Computed values

Calculations on the reaction SiCl3CH3* → SiCl2CH3* + Cl* on Si-terminated C54-TiSi2(111) with harmonic transition-state theory on RPBE//rev-vdW-DF2 (remark: the reactant is unbound in this method, so this means little) yield a log10 of the forward rate constant in s⁻¹ at 200 °C of 1.2, a log10 of the forward rate constant in s⁻¹ at 300 °C of 3.2 and a log10 of the forward rate constant in s⁻¹ at 400 °C of 4.5.

With harmonic transition-state theory on rev-vdW-DF2, we obtain for Ti(NH)Br2(ads) → Ti(NH)Br(ads) + Br(ads) on TiN(100) with mixed N/Ti termination (remark: this method missed its lab check on barriers) a log10 of the forward rate constant in s⁻¹ at 200 °C of 1.6, a log10 of the forward rate constant in s⁻¹ at 300 °C of 3.5, a log10 of the forward rate constant in s⁻¹ at 400 °C of 4.9 and a log10 of the reverse reaction rate per site in s⁻¹ at unit coverages and 300 °C of 10.8.